Calculated properties

[r²SCAN] BaAg2CrS4 in I222: pressure derivative of the band gap = -81.5 meV/GPa, calculated volumetric deformation potential of the energy gap = 3.33 eV, calculated slope of the minimum direct gap vs. ln(V/V0) = 3.27 eV, volume scaling exponent of the magnetic moment = 0.12, bulk modulus = 40.9 GPa
[r²SCAN] C15 YIr₂: L* = 85, CIELAB a* = 2, CIELAB yellow-blue coordinate b* = 0.00, C* = 2
[r²SCAN] CaLaCu₂ in P6₃/mmc: average atomic basin volume of calcium from Bader analysis = 15.8 Å^3, average atomic basin volume of lanthanum from Bader analysis = 26.1 Å^3, average atomic basin volume of copper from Bader analysis = 26.0 Å^3
[r²SCAN] V2WAl in P4/mmm: vanadium electric field gradient (Vzz) = -3.00 ×10²¹ V/m², ηQ(V) = 0.00, V NQCC (absolute value) = 3.77 MHz, highest V NQR frequency = 0.808 MHz, tungsten electric field gradient (Vzz) = 15.0 ×10²¹ V/m², ηQ(W) = 0.00
[r²SCAN] Zr₂RhAu in P4/mmm: DOS at EF with SOC = 0.81 per eV per atom
[r²SCAN] Mg₃In₄Sn₄ in C2/m: ωp = 6.18 eV, root-mean-square Fermi velocity = 9.62 ×10⁵ m/s, ρ·λ = 13.5 ×10⁻¹⁶ Ω m², lowest plasma frequency ωp = 5.28 eV, largest principal plasma frequency = 7.16 eV, electrical resistivity times electron mean free path (ρ·λ) for transport along the best axis = 10.8 ×10⁻¹⁶ Ω m²
[r²SCAN] Ba₂NiPtN in P4/mmm: reflectivity (450 nm) = 41 %, reflectivity (550 nm) = 42 %, reflectivity (633 nm) = 42 %, reflectivity (650 nm) = 42 %
[r²SCAN] CePu₂PN₅ in I4/mcm: Bader partial charge averaged over Ce sites = 1.98 e, Bader partial charge averaged over Pu sites = 1.95 e, Bader partial charge averaged over P sites = 3.49 e, Bader partial charge averaged over N sites = -1.87 e